Simulation summary

We ran DFT-r2SCAN on chalcopyrite BCuSe$_2$ and found that its net magnetic moment μ is 0.00 μB/atom.

When Na5S2Br (space group P3m1) is calculated with r2SCAN+rVV10, the calculated Kane energy E$_P$ of the lowest direct interband transition is 1.13 eV.

When GeTeTh (space group I4/mmm, no. 139) is calculated with r2SCAN+D4, for the best-conducting or the mean polarisation, the lowest plasmon energy for the most conductive or the average polarisation is 1.22 eV.

When InO$_6$SbSn (space group Cm, no. 8) is calculated with DFT-HSE06, the net magnetic moment μ is 0.00 μB/atom.

We ran r2SCAN+rVV10 on Al$_2$Ga$_2$La (space group I4/mmm, no. 139) and found that its electric field gradient V$_{zz}$ at the Al site is -1.28 10²¹ V/m², its Al quadrupolar asymmetry parameter η$_Q$ is 0.00 and its highest nuclear quadrupole resonance frequency of ²⁷Al is 1.36 MHz.

When CoH$_6$Mg$_2$ (space group Fm$\bar{3}$m, no. 225) is calculated with DFT-PBEsol, the formation enthalpy is -0.30 eV per atom.

We ran DFT-PBE on BIrLa (space group P2$_1$/c, no. 14) and found that its net magnetic moment μ is 0.00 μB/atom.

When AsInOSr (space group P3m1, no. 156) is calculated with DFT-r2SCAN, the calculated density is 5.24 g cm⁻³ and the cohesion energy is 4.13 eV per atom.

We ran r2SCAN+rVV10 on Br$_2$IRb (space group Pnma, no. 62) and found that its Brillouin figure (n⁷p²/ρv)_max is 3241 10⁻⁹ m² s/kg, its pressure derivative of the average refractive index (dn/dP) is 83.73 10⁻³ per GPa, its maximum stress-optic constant C is 77.25 per TPa and its largest longitudinal-mode acousto-optic figure of merit is 311.78 10⁻¹⁵ s³/kg.

We ran DFT-r2SCAN on F$_4$LuRb (space group Cmcm, no. 63) and found that its calculated density is 4.75 g cm⁻³.

When BiHo (space group Fm$\bar{3}$m, no. 225) is calculated with DFT-PBEsol, the mean linear thermal expansion coefficient at 300 K (full QHA, PBEsol) is 11.7 ×10⁻⁶ K⁻¹ and the PBEsol percentage of the other modes' thermal expansion cancelled at 300 K by phonons that stiffen on expansion is 1 %. In experiments on it, the linear thermal expansion coefficient is 10.5 10⁻⁶/K (300 K).

We ran DFT (LDA) on AsI$_5$Nb$_3$Te (space group Pm, no. 6) and found that its V/N is 31.1 Å3/atom.

We ran DFT-r2SCAN on C$_4$CdHgN$_4$S$_4$ (space group I$\bar{4}$, no. 82) and found that its static dielectric constant ε$_0$ is 6.7.

We ran DFT-HSE06 on GePb$_2$S$_4$Sn (space group Cm, no. 8) and found that its calculated band-gap energy is 1.56 eV.

When ordered Mg$_{0.5}$Hg$_{0.5}$Se (space group P$\bar{4}$m2, no. 115) is calculated with r2SCAN+rVV10, the net magnetic moment μ is 0.00 μB/atom.

We ran r2SCAN+rVV10 on Zr2SnO6 (space group C2/m) and found that its formation enthalpy is -3.04 eV per atom.